Computed values

crystal & case & method & remark & non-dissociative adsorption energy (negative if bound) [eV] \\
\hline
methyl-functionalized amorphous SiO$_2$ (model of SiOCH) with 2.8 Si-CH$_3$/nm² and 1.4 OH/nm² & TiCl4 adsorbed, 1.45 nm² cell & optB88-vdW//r²SCAN+rVV10 & not checked against measurements; one patch of a glass that a learned potential made; the slab may have a lower form & -0.64 \\
bare W(110) slab & tetrakis(dimethylamido)hafnium adsorbed on a full inhibitor layer of trimethoxy(propyl)silane (bound by Si(nPr)(OMe)3 → SiC5H13O2* + CH2O* + ½ H2; 2.0 per nm²), less one molecule per cell,, 1.48 nm² cell & optB88-vdW//r²SCAN+rVV10 & not checked against measurements; the reference layer relaxed to a lower form & -1.90 \\
a-Si$_3$N$_4$ with 4.3 NH$_2$/nm² and 4.3 NH/nm² & bis(ethylcyclopentadienyl)ruthenium adsorbed on a full inhibitor layer of butylamine (bound by BuNH2 → C4H11N*; 1.7 per nm²), less one molecule per cell,, 1.16 nm² cell & rev-vdW-DF2//r²SCAN+rVV10 & not checked against measurements; one patch of a glass that a learned potential made; the slab has a lower form & -0.94 \\
bare Ru(0001) slab & NH3 adsorbed on a full inhibitor layer of bis(dimethylamino)dimethylsilane (bound by SiMe2(NMe2)2 → SiC6H17N2* + ½ H2; 1.9 per nm²), 1.57 nm² cell & rev-vdW-DF2//r²SCAN+rVV10 & r2SCAN+rVV10 missed its lab check on layers' densities and losses; the reference surface relaxed to a lower form & -0.44 \\
amorphous Al$_2$O$_3$ surface with an OH density of 7.2 nm⁻² & tricarbonyl(cycloheptatriene)molybdenum adsorbed, 1.11 nm² cell & optB88-vdW//r²SCAN+rVV10 & not checked against measurements; one patch of a glass that a learned potential made; the slab has a lower form & -1.27 \\